DFT results

InGa₂Al₂P₅ (Imm2) was studied in SevenNet-l3i5 (machine-learned potential), where its configurational energy (I4̄m2 ordering taken as zero) equals -3.918 meV atom⁻¹.